First-principles data

## O-precovered Ru(0001) (0.25 ML, hcp sites, 2×2), surface Ru atom (bonded to O and 9 Ru, and to Mo of the adsorbate; 1.1 Å below the adsorbate-free surface's top heavy atom) beside intact adsorbed Mo(C6H6)2, coverage 0.99 per nm²
r2SCAN on r2SCAN+rVV10 geometries results
remark: partly dissociated, with a bond stretched by over 18%; at best metastable, as a reacted form is lower; a bond of the surface opens
Ru Bader charge (ground state): 0.11 e
Q_Bader of Ru (final state, incl. core-hole charge): -0.19 e